Simulation summary

According to DFT-PBEsol, a neutral Mg-on-Al antisite in Mg3Ag4Al (R-3m) (32-atom cell) has a density of states within about 0.4 eV of the Fermi energy of 0.270 states/eV per atom.

At the DFT-PBEsol level, scandium replacing indium in La₆In₂CO (Fm-3m) (1/8 substitution) shows a density of states within about 0.4 eV of the Fermi energy of 0.741 states/eV per atom.

At the TM level, C14 Laves phase Mg₂Cu₃Si shows a density of states within about 0.4 eV of the Fermi energy of 0.232 states/eV per atom.

At the DFT-r2SCAN level, IrCo3Ag3Cu (P-4m2) shows a density of states within about 0.4 eV of the Fermi energy of 0.682 states/eV per atom, a spin polarisation near the Fermi level of -61.72 % and a largest on-site spin moment of 2.094 Bohr magnetons.

According to HSE06+D3(BJ), antimony replacing selenium in 2H-TaSe₂ (P6₃/mmc) (Sb doping level: 2.78%) (remark: doubtful: the cells may differ in a second way, such as a distortion that only some of them made, so their differences needn't come from the stated change) has a density of states within about 0.4 eV of the Fermi energy of 0.413 states/eV per atom.

According to HISS, gold replacing platinum (next to 8 Al, 2 Cu and 1 Pt) in Pt₂NiCuAl₆ (Cm) (1/6 substitution) has a density of states within about 0.4 eV of the Fermi energy of 0.152 states/eV per atom.

At the DFT-PBEsol level, Nb₁₂Al₃Sn (Pmmm) shows a density of states within about 0.4 eV of the Fermi energy of 1.185 states/eV per atom.

According to BEEF-vdW, V₉Te₅Se₃ (P1) (remark: doubtful: the cells may differ in a second way, such as a distortion that only some of them made, so their differences needn't come from the stated change) has a density of states within about 0.4 eV of the Fermi energy of 0.701 states/eV per atom.

At the rev-vdW-DF2 level, neutral antisite rhodium on the tantalum sublattice in TaRu₂Rh (P4/mmm) (32-atom host supercell) shows a density of states within about 0.4 eV of the Fermi energy of 0.965 states/eV per atom.

According to DFT-PBEsol, a neutral manganese vacancy in Heusler Ni₂MnIn (32-atom host supercell) has a density of states within about 0.4 eV of the Fermi energy of 0.689 states/eV per atom, a spin polarisation near the Fermi level of -29.44 %, a total magnetization of the cell of 29.71 Bohr magnetons and a largest on-site spin moment of 3.483 Bohr magnetons.

At the DFT-HSE06 level, neutral antisite tungsten on the platinum sublattice (site 1 of 2) in WMo₅Ir₄Pt₂ (Pmm2) (48-atom host supercell) shows a density of states within about 0.4 eV of the Fermi energy of 0.525 states/eV per atom.

According to TM, bismuth replacing copper in Cu₂GeS₃ (Imm2) (1/10 substitution) has a density of states within about 0.4 eV of the Fermi energy of 0.132 states/eV per atom.

At the r2SCAN+rVV10 level, Ge substituting for Ru in RuAl6 (Cmcm) (1 in 4) shows a density of states within about 0.4 eV of the Fermi energy of 0.348 states/eV per atom.

At the rev-vdW-DF2 level, GeSi7C2 (R3m) shows a density of states within about 0.4 eV of the Fermi energy of 0.096 states/eV per atom.

At the BEEF-vdW level, L12 TiPt₃ shows a density of states within about 0.4 eV of the Fermi energy of 0.820 states/eV per atom.

At the DFT-r2SCAN level, a neutral oxygen vacancy (next to 1 Ta) in Ba₂LaCo₂TaO₈ (P4/mmm) (28-atom host supercell) (remark: doubtful: the run may have ended in a false, metastable or unconverged electronic or spin state) shows a density of states within about 0.4 eV of the Fermi energy of 0.264 states/eV per atom, a spin polarisation near the Fermi level of -60.98 %, a total magnetization of the cell of 9.076 Bohr magnetons and a largest on-site spin moment of 2.323 Bohr magnetons.

At the DFT (LDA) level, W₂B (I4/mcm) shows a density of states within about 0.4 eV of the Fermi energy of 0.558 states/eV per atom.

According to vdW-DF, cobalt replacing iron in WFe₄Zn (F-43m) (1/16 substitution) has a density of states within about 0.4 eV of the Fermi energy of 0.912 states/eV per atom, a spin polarisation near the Fermi level of -10.22 %, a total magnetization of the cell of 24.77 Bohr magnetons and a largest on-site spin moment of 1.829 Bohr magnetons.

At the DFT-HSE06 level, titanium replacing hafnium in Hf₆CN (P-31c) (1/24 substitution) shows a density of states within about 0.4 eV of the Fermi energy of 0.518 states/eV per atom.

According to DFT (LDA), SnGe (R3m) has a density of states within about 0.4 eV of the Fermi energy of 0.081 states/eV per atom.

According to MS-B86bl, Na substituting for Ti in B11 TiAu (P4/nmm) (25% Na) has a density of states within about 0.4 eV of the Fermi energy of 1.024 states/eV per atom.

At the DFT-r2SCAN level, manganese replacing nickel in Ti₂NiAu (P4mm) (1/8 substitution) shows a density of states within about 0.4 eV of the Fermi energy of 0.773 states/eV per atom, a spin polarisation near the Fermi level of -5.98 %, a total magnetization of the cell of 4.675 Bohr magnetons and a largest on-site spin moment of 3.987 Bohr magnetons.

At the DFT-PBEsol level, lead replacing magnesium in Mg₂Pd₃Sn₃ (P6₃/mcm) (1/8 substitution) shows a density of states within about 0.4 eV of the Fermi energy of 0.347 states/eV per atom.

According to HSE12s, lead replacing antimony in Y₆FeSb₂ (P-62m) (1/6 substitution) (remark: doubtful: the cells may be in different spin or electronic states, so their differences needn't come from the stated change) has a density of states within about 0.4 eV of the Fermi energy of 0.521 states/eV per atom, a spin polarisation near the Fermi level of 0.67 %, a total magnetization of the cell of 6.613 Bohr magnetons and a largest on-site spin moment of 3.546 Bohr magnetons.

According to HSE12s, Mg2FeCu7In2 (Pm) (far pair) has a density of states within about 0.4 eV of the Fermi energy of 0.341 states/eV per atom, a spin polarisation near the Fermi level of -2.28 %, a total magnetization of the cell of 5.516 Bohr magnetons and a largest on-site spin moment of 3.114 Bohr magnetons.

At the DFT-HSE06 level, Hf substituting for Zr in Mg2ZrPt3 (P4/mmm) (1 in 4) shows a density of states within about 0.4 eV of the Fermi energy of 0.387 states/eV per atom.

According to rev-vdW-DF2, Nb₃WS₈ (Cm) has a density of states within about 0.4 eV of the Fermi energy of 0.564 states/eV per atom.

At the DFT-r2SCAN level, TiTa₃NbC₅ (Cm) shows a density of states within about 0.4 eV of the Fermi energy of 0.285 states/eV per atom.

According to DFT (LDA), Br substituting for Se in Cu2HgSnSeTe3 (Cm) (1 in 4) has a density of states within about 0.4 eV of the Fermi energy of 0.204 states/eV per atom.

According to DFT-r2SCAN, nickel replacing manganese in MnAl (P4/mmm) (Ni doping level: 25%) has a density of states within about 0.4 eV of the Fermi energy of 0.527 states/eV per atom, a spin polarisation near the Fermi level of -18.50 %, a total magnetization of the cell of 8.714 Bohr magnetons and a largest on-site spin moment of 3.002 Bohr magnetons.

According to AM05, D022 VPt3 (I4/mmm) has a density of states within about 0.4 eV of the Fermi energy of 0.987 states/eV per atom, a spin polarisation near the Fermi level of 16.25 % and a largest on-site spin moment of 0.493 Bohr magnetons. Experiment gives VPt3 (phase not stated) an ordered moment of 1 μB (for V, 1.7 K, atomically ordered).

According to DFT-r2SCAN, Zr₄Zn₂O (P-1) has a density of states within about 0.4 eV of the Fermi energy of 0.731 states/eV per atom.